Calculations on 2H-phase MoTe₂ (P63/mmc) with 6.25% substitution of Br for Te (dopant density 1.6×10²¹ cm⁻³) (bulk, supercell with neutral dopants, fixed undoped r2SCAN+rVV10 lattice, Wyckoff site symmetry m, spin-orbit coupling omitted) with TASK on r2SCAN+rVV10 geometries (remark: not checked against measurements; another form is close in energy, and other methods may prefer it) yield a magnetic moment per dopant of 1 μB, a magnetic moment on Br of 0.01 μB and a magnetic moment on Br's neighbors of 1.57 μB.

With HSE06 on r2SCAN geometries, we obtain for F-43m GaAs with [Pb_Ga] = 1.4×10²¹ cm⁻³ (6.25% of Ga sites) (periodic neutral impurities, r2SCAN lattice of the undoped host, spin-orbit coupling neglected) (remark: not checked against measurements; unreliable, as the coarse k-mesh may polarize the carriers falsely; its carriers are neither clearly free nor bound) a magnetic moment per dopant of 0.98 μB, a magnetic moment on Pb of 0.15 μB and a magnetic moment on Pb's neighbors of 0.34 μB.

Calculations on a 3C-SiC crystal (F-43m) with 1.5×10²¹ manganese atoms per cubic centimeter incorporated on 3.12% of its silicon sites (periodic neutral impurities, r2SCAN lattice of the undoped host, spin-orbit coupling neglected) with r²SCAN (remark: not checked against measurements) yield a magnetic moment per dopant of 3 μB, a magnetic moment on Mn of 2.96 μB and a magnetic moment on Mn's neighbors of -0.25 μB.